Computed values

SrCrAlO4 [C2] by DFT (r2SCAN) => largest spin moment on one atom 2.820 μB
CdZnIn4O8 [F-43m], +0.75% uniaxial strain along [001] by DFT (r2SCAN) => mean electron effective mass 0.20 electron masses
Y3C2Br [P-3m1, trigonal] by DFT-LDA (remark: without LO-TO splitting) => highest zone-center phonon frequency 548 cm⁻¹
SnWO5 [Pmn21, orthorhombic], ε = +3% along [100], all other strain components zero by DFT (PBE) => hole mass (harmonic mean over directions) 2.454 m_e, energy relative to the unstrained cell 10.96 meV/atom, uniaxial stress, positive in tension 8.069 GPa